{"formula": "Mn3Ni4Ga", "sg": "P4/mmm", "xc": "r2SCAN", "magnetic moment [μB per atom]": 1.8}
{"formula": "MnNiAl", "sg": "P4/mmm", "xc": "r2SCAN", "magnetic moment [μB per atom]": 0.0}
{"formula": "LaCoMnO6", "sg": "P312", "xc": "r2SCAN+U", "remark": "the magnetic order is undecided", "magnetic moment [μB per atom]": 0.1}
{"formula": "RaFe2AsP", "sg": "I4mm", "xc": "PBE", "magnetic moment [μB per atom]": 0.0}